First-principles data

At the r²SCAN+rVV10 with HSE06 band edges level, CaI2 on ZrSe2 (remark: this method failed a lab check: barrier for holes) shows a hole barrier from the lower sheet into the upper of 1.12 eV.
According to r²SCAN+rVV10, R-3c Al2O3(01-12) on P63mc PbI2(0001) [4H polytype], fit 2 has a work of separation of 0.261 J/m², a shortest distance across of 3.20 Å and an interface dipole of 0.157 eV.